Simulation summary

ZnMg3CsPAs2 in Pmm2, orthorhombic; vdW-DF3-opt2; electron effective mass m*: 0.22 m_0
beta′-CdAg, under biaxial strain of +2.25% in the (001) plane; SCAN (remark: doubtful); E_strain: -0.081 meV/atom
Zn2CdTe3 in Cmc21; HSE06 hybrid DFT; calculated Eg (direct): 1.931 eV
CoMo5Ti2 in Pmmm, orthorhombic; DFT (PBEsol); longitudinal sound velocity vl (polycrystalline): 6.255 km/s; polycrystalline transverse sound velocity: 3.172 km/s; Debye temperature (elastic): 432.3 K
L10 NiFe in P4/mmm, +1.12% shear strain between [001] and [100]; PBEsol+DMFT; largest local d moment surviving at long times in the paramagnet: 2.074 μ_B; maximum instantaneous local moment of a d shell: 2.499 μ_B
MnPdIrFe in I-4m2, tetragonal; PBEsol+DMFT; largest local d moment surviving at long times in the paramagnet: 3.379 μ_B; maximum instantaneous local moment of a d shell: 3.596 μ_B
Au2BaSiSe4 in I222, orthorhombic; r2SCAN meta-GGA; average volume per atom: 28 A^3/atom
COS in R3m, rhombohedral; vdW-DF2; VRH shear modulus G: 3.88 GPa; Hill-averaged Young's modulus: 10.07 GPa; elastic stiffness coefficient c11: 11.96 GPa; elastic stiffness coefficient c12: 6.10 GPa; elastic stiffness coefficient c13: 1.98 GPa
TaY2N3O in Immm, orthorhombic, with the lattice vectors of La2TaN3O; HSE06 hybrid DFT; calculated Eg (direct): 1.469 eV
In2Ag2Te3S in C2, monoclinic; GW (G₀W₀@r²SCAN); calculated Eg (direct): 0.947 eV
Al4SiC4 in P63mc, at 3 GPa; r²SCAN-L; electron effective mass m*: 0.34 m_0
Sc5MnPd4 in P4/mmm; r²SCAN+rVV10; average volume per atom: 18 A^3/atom
Hg3CoTi4 in P4/mmm, tetragonal; PET-OMat-S (machine-learned potential) (remark: doubtful: it relaxed to a cell whose proportions differ from the given one's by over 8%); lowest q = 0 optical phonon frequency ν_opt (minus sign if imaginary): 33.45 cm⁻¹
Mn4Ru8SbAs3 in Pm-3m, -2.25% uniaxial strain along [001]; vdW-DF; net spin moment: 1.0 μB per atom
AlScBr6 in Fm-3m, cubic; DFT (PBEsol); lowest q = 0 optical phonon frequency ν_opt (minus sign if imaginary): -49.33 cm⁻¹; direction-averaged optical dielectric constant: 4.453; directionally averaged long-wavelength refractive index: 2.110; extraordinary minus ordinary refractive index: 0.000
HgSn2Pb3Se6 in C2/m, monoclinic; r2SCAN meta-GGA; calculated Eg (direct): 0.403 eV
Mg2SiS4 in P-3m1, -1% uniaxial strain along [11-20]; HSE06 hybrid DFT; electron effective mass m*: 0.33 m_0
CdI2-type NiO2, -1.6% uniaxial strain parallel to [1-100]; PBEsol+DMFT; calculated band gap: 1.2 eV
Pb2Si2CGe3 in Cmm2, orthorhombic; DFT-LDA; density of states within about 0.2 eV of the Fermi energy: 0.364 states/eV per atom
SrMnF6 in P312; WC; average volume per atom: 15 A^3/atom
Ta2MgBa3S9 in P-3m1, trigonal; MACE-MPA-0 (machine-learned potential); lowest q = 0 optical phonon frequency ν_opt (minus sign if imaginary): -50.88 cm⁻¹
Al12Mn in Im-3, cubic, at a pressure of 10 GPa; LAK; density of states within about 0.4 eV of the Fermi energy: 0.221 states/eV per atom
Nb6InGa in Pm-3, +1.2% uniaxial strain along [111]; DFT (PBEsol); uniaxial stress (tension positive): 0.908 GPa
ZrTaHf in P4/nmm, tetragonal; DFT (PBEsol); E_form: 0.1 eV/atom
MnRb2Br4 in Fmmm, orthorhombic, -2% uniaxial strain parallel to [001]; PBEsol+DMFT; largest local d moment surviving at long times in the paramagnet: 4.852 μ_B; maximum instantaneous local moment of a d shell: 4.867 μ_B
C4H6N2S2Sn in Pmmn, orthorhombic, at a pressure of 2 GPa; HSE06+D3; calculated Eg (direct): 4.894 eV
CoNi3 in P-6m2, +1.5% biaxial strain in the (0001) plane; MEAM (force field); E_strain: 5.802 meV/atom; ⟨σ∥⟩ (tension positive): 5.437 GPa
Zr2PdSi2 in Immm, +3% uniaxial strain along [010]; PET-MAD-S 1.6 (machine-learned potential); average volume per atom: 17 A^3/atom
LuKO2 in P6_3/mmc, hexagonal; DFT (PBEsol); Debye temperature (elastic): 386.1 K
GaAlNSb in Pmc21; HSE06 hybrid DFT; calculated band gap: 0.0 eV
Pd3Rh2 in R-3m, rhombohedral, at a pressure of 4 GPa; DFT (PBEsol); density of states within about 0.2 eV of the Fermi energy: 1.679 states/eV per atom
Ni5Mo in P-62m, hexagonal, at a pressure of 20 GPa; DFT (PBEsol); density of states within about 0.2 eV of the Fermi energy: 1.052 states/eV per atom